First-principles data

Formula  Symmetry  System  Functional  Remark  Result  experiment
Ni2PAs  Amm2  Amm2 order with 61% unlike pairs  r²SCAN  doubtful: it includes the strain energy of another functional's geometry  energy relative to the Amm2 ordering with 39% unlike pairs 15.30 meV/atom  -
Br1 Cl2 Cs1 Pb1  P4/mmm, tetragonal  -  PBEsol+D3(BJ)  -  lowest optical phonon frequency at Γ (imaginary shown as negative) -36.19 cm^-1  -
CaCl2  -  sheet, +1.5% uniaxial strain in its plane, at right angles to a shortest lattice vector  HSE06@PBE  -  calculated energy band gap 7.58 eV  -
C3 N3 Nb4 Zr2  P3m1, trigonal  under biaxial strain of +2.4% in the (10-10) plane  GGA-PBE  -  c 16.76 Å; ρ 7.422 g/cc; mean nearest-neighbor separation 2.224 Å; smallest first-neighbour distance of zirconium 2.242 Å; largest Zr–ligand distance in the first coordination shell 2.404 Å; ε_zz (z normal to the (10-10) plane) -1.375 %  -
CuAu-ordered GaAlN2  P-4m2  +4.5% shear strain between [110] and [001]  GW (G₀W₀@PBE)  -  calculated smallest direct gap 3.924 eV  -
Ge2 Ni6 P1  P-62m, hexagonal  under biaxial strain of +1% in the (0001) plane  GGA-PBEsol  -  ε_zz (z normal to the (0001) plane) -1.697 %  -
Ge1 Se4 Sn1  P2_1/c, monoclinic  -  PET-OMat-S (machine-learned potential)  without LO-TO splitting  highest-frequency Γ mode without LO–TO splitting 234 cm^-1  -
NaLaHfSnO6  I-4  -  r²SCAN  -  calculated energy band gap 4.82 eV  -
Al1 Fe1 Mn1 Pt1  F-43m, cubic  -  HSE  -  net magnetization 1.60 Bohr magnetons per atom  -
Hf3 O8 Ti1  C222, orthorhombic  under biaxial strain of +1% in the (001) plane  GGA-PBE  -  cell length a 5.643 Å; b-axis lattice constant 10.50 Å; c 5.526 Å; ρ 7.214 g/cc; mean nearest-neighbor separation 2.019 Å; smallest first-neighbour distance of titanium 1.975 Å  -
Nb1 O8 Ta1 Y2  C2, monoclinic  -  B3LYP  -  calculated energy band gap 5.50 eV  -
Co1 Cu1 O4 Ti1  Imma, orthorhombic  under biaxial strain of -1.5% in the (001) plane  PET-OMAD-S (machine-learned potential)  -  mean atomic volume 9.7 Å3/atom  -
Mg2GeSiN4  P21  +0.5% biaxial strain in the (010) plane  GGA-PBEsol  -  mean atomic volume 11.3 Å3/atom  -
C1 Ge2 Si9  P3m1, trigonal  -  GFN1-xTB (tight binding)  -  mean atomic volume 20.8 Å3/atom  -
Ge5 S1 Se2 Te2  P1, triclinic  Cm ordering, 40% unlike pairs  r²SCAN  -  energy relative to the Cm ordering with 0% unlike pairs 0.507 meV/atom  -
β-tetraphosphorus pentasulfide  -  +5.4% shear deformation between [100] and [010]  SevenNet-l3i5+D3(BJ) (machine-learned potential)  doubtful: it relaxed to a cell whose proportions differ from the given one's by over 8%  energy relative to the unstrained structure 1.673 meV/atom; τ 0.445 GPa  -
Hf4AlGa  P4/nbm  -  GGA-PBE  -  mean atomic volume 20.2 Å3/atom  -
Nb1 O4 V1  Pc, monoclinic  under biaxial strain of +0.8% in the (001) plane  GGA-PBEsol  -  density of states within about 0.4 eV of the Fermi energy 0.401 states/eV per atom; spin polarization near E_F 68.81 %; largest on-site spin moment 1.627 μ_B; energy relative to the unstrained structure 1.351 meV/atom; mean in-plane stress σ_∥ (positive = tensile) 2.887 GPa  -
Ni3 Sn1  R-3m, rhombohedral  with the lattice vectors of Ni3Fe  GGA-PBE  -  density of states within about 0.2 eV of the Fermi energy 1.259 states/eV per atom; Fermi velocity averaged over the Fermi surface 2.288 10⁵ m/s; spin polarization near E_F -46.03 %; largest on-site spin moment 0.456 μ_B  -
Ga1 Mg1 N4 Sn1 Y1  Pm, monoclinic  -  DFT-LDA  -  electron effective mass 0.19 m_0  -
zirconium oxide  I4/m, tetragonal  -  PET-OMat-S (machine-learned potential)  -  bulk modulus B 71 GPa  ZrO2 (ZrO2 type, 7-coordinated, P21/c): bulk modulus = 210 GPa
Ga2 Ge2 O5  P-3m1, trigonal  -  rVV10  -  enthalpy of formation -1.32 eV/atom  -
Ga7P3Sb4  R3m  +2% uniaxial strain along [0001], other dimensions held  PET-OMat-S (machine-learned potential)  -  energy relative to the unstrained structure 3.416 meV/atom; σ (uniaxial, tension positive) 2.094 GPa  -
Mo1 S2 Se2 Ta1  P3m1, trigonal  ε_biax = +3% in the (0001) plane, all other strains zero  rev-vdW-DF2  doubtful: the average over energy may be far from the value at the Fermi level itself, and can even change the other way  density of states within about 0.4 eV of the Fermi energy 0.380 states/eV per atom  -
Al1 Ga2 P3  P3m1, trigonal  under biaxial strain of +1.2% in the (0001) plane  GFN1-xTB (tight binding)  without LO-TO splitting  highest-frequency Γ mode without LO–TO splitting 399 cm^-1  -
Mg1 O2 Zn1  R-3m, rhombohedral  under biaxial strain of -0.8% in the (0001) plane  DFT-LDA  -  mean atomic volume 9.3 Å3/atom  -
Ag1 Au1 Sn8  C222, orthorhombic  -  WC  -  mean atomic volume 25.4 Å3/atom  -
stannic sulfide  I-42d, tetragonal  -  PBE+D3(BJ)+SOC  doubtful: it includes the strain energy of another functional's geometry  energy relative to the Fd-3m phase 107.7 meV/atom  -
B5N4P  R3m  -4.5% biaxial strain in the (0001) plane, other dimensions held  GGA-PBE  -  density of states within about 0.2 eV of the Fermi energy 0.089 states/eV per atom; energy relative to the unstrained structure 52.76 meV/atom; mean in-plane stress σ_∥ (positive = tensile) -31.25 GPa  -
Nb1 O6 Sr2 Zr1  P4/mmm, tetragonal  at 4 gigapascals  GGA-PBEsol  -  density of states within about 0.2 eV of the Fermi energy 0.216 states/eV per atom  -
Co4InGe3  R3  -  r²SCAN  -  calculated energy band gap 0.00 eV  -
Mo3 N4 Ti1  C2/m, monoclinic  -  PET-OMAD-S (machine-learned potential)  without LO-TO splitting  highest-frequency Γ mode without LO–TO splitting 605 cm^-1  -